Simulation summary

rhombohedral ordered W0.5Mo0.5O3 (#160), -1% biaxial strain parallel to (0001)
functional: r²SCAN
me*: 0.79 m_0

hexagonal Mo1 Se6 W2 (#187), +1.5% biaxial strain parallel to (0001)
functional: LDA
me*: 0.72 m_0